DFT results

Compound, Space group, System, Functional, Remark, Result
single Mg atom adsorbed on Cu(111), -, not reacted with the substrate, r2SCAN+rVV10, this method missed its lab check, binding energy relative to the free atom (positive = bound) 2.06 eV
pristine W(100), -, "one impact of a neutral 8 eV He atom, incidence along the surface normal, impact parameters of 1.45 Å and 1.70 Å with respect to two first-layer W atoms, surface temperature 0 K, depth counted downward from the top host atom", r2SCAN molecular dynamics, "one trajectory, not a mean", "E_kin,slab(t = 99.8 fs) 0.24 eV"
interstitial hydrogen in amorphous InGaZnO4, -, -, HSE06, a learned potential made the glass; not checked against measurements; the RPA puts such levels lower in energy, "standard deviation among samples of the +1/-1 charge-state transition level, taking the energetically most favourable site for each charge and only hydridic H at charge -1 0.08 eV"
single Cu adatom on a pseudomorphic Cu monolayer on Rh(111), -, -, transition-state theory on PBEsol, "not checked against measurements; the added element's arrangement is assumed; only a scale, as the barrier is under 3 kT", single-path hopping rate in the most favourable direction at 100 °C 1.6e+11 s⁻¹; single-path hopping rate in the most favourable direction at 250 °C 3.4e+11 s⁻¹; single-path hopping rate in the most favourable direction at 400 °C 5.2e+11 s⁻¹
Ge(111) surface covered with adsorbed hydrogen, -, "reaction SiHCl3(g) + H* → SiHCl2* + HCl(g) (exchange with a surface group; the two bonds swap partners) at a surface Ge atom, cell cross-section 1.25 nm² parallel to the surface", r2SCAN+rVV10, -, transition-state interatomic distance of the Si–Ge bond made in the reaction 2.71 Å; transition-state interatomic distance of the Cl–H bond made in the reaction 1.81 Å; TS bond length of the Si–Cl bond that is cleaved 2.73 Å; TS bond length of the Ge–H bond that is cleaved 1.84 Å; lower limit of the transition-state imaginary frequency 579 cm^-1
HfSiO4, I41/amd, "As on O's site, in the growth that favours it most, with chemical potentials relative to the elements of 0 eV for As and -4.47 eV for O", r2SCAN with HSE06 band edges, an unsure finite-size correction; not converged with the cell's size; not checked against measurements, defect formation energy at the valence band maximum (q = +5) -8.17 eV
gaseous GeBr, -, name: bromogermylidyne radical, CCSD(T)//ωB97X-D3(BJ), not checked against measurements, vertical IE 7.41 eV; adiabatic ionisation potential (AIP) 7.31 eV; EA (vertical) 1.23 eV; adiabatic electron affinity Eea 1.40 eV; E(neutral) − E(anion) at the anion's equilibrium geometry 1.54 eV
Si-I, -, "substitutional Br dopant (BrSi), defect charge +1, carrier-phonon scattering not included", PBEsol (partly with r2SCAN force constants) + T-matrix and Boltzmann transport, "the same calculation in r2SCAN missed its lab check on dopants that give free carriers; rough, as its electronic state depends on the k-points", lattice thermal conductivity at 300 K for a defect concentration of 1 × 10¹⁷ cm⁻³ 130 W m-1 K-1; lattice thermal conductivity (LTC) with 1 × 10^18 defects/cm^3 at T = 300 K 125 W m-1 K-1; lattice thermal conductivity at 300 K for a defect concentration of 1 × 10¹⁹ cm⁻³ 99.7 W m-1 K-1; 300 K lattice thermal conductivity at a defect density of 1E20 cm-3 52.7 W m-1 K-1
4H-SiC, P63mc, "Cd on Si's site, on the 2b site with 4 C neighbours at a mean 1.89 Å", r2SCAN, this charge state isn't settled, Bader charge of the Cd atom in charge state +1 0.81 e
amorphous SiO2 surface with an OH density of 4.1 nm⁻², -, "tricarbonyl(trimethylenemethane)ruthenium adsorbed on a full inhibitor layer of HCOOH (bound by HCOOH + OH* → CHO2* + H2O; 4.1 per nm²), cell footprint 1.45 nm²", transition-state theory on r2SCAN+rVV10, not checked against measurements; one patch of a glass that a learned potential made; the slab has a lower form; with estimated vibrations, log10 of the molecular desorption rate constant in s⁻¹ at 150 °C 12.5
wurtzite GaN co-doped with Mg (4.17% of cation sites) and Sn (4.17% of cation sites), -, "no applied stress, one SQS realization with cell contents Ga44Mg2Sn2N48", r2SCAN+rVV10, -, volume/cation 23.00 Å3; lattice parameter ratio c/a 1.626; mean internal coordinate u 0.3772
cubic InP, F-43m, "Mg in an interstitial position (Mg_i), N_defect = 1e20 cm^-3, charge state +2, free-carrier scattering omitted", PBEsol (partly with r2SCAN force constants) + T-matrix and Boltzmann transport, the same calculation in r2SCAN missed its lab check on dopants that give free carriers; the defect's scattering is probably a little low, "κL (300 K, massless defect, IFC perturbation only) 26.9 W m-1 K-1"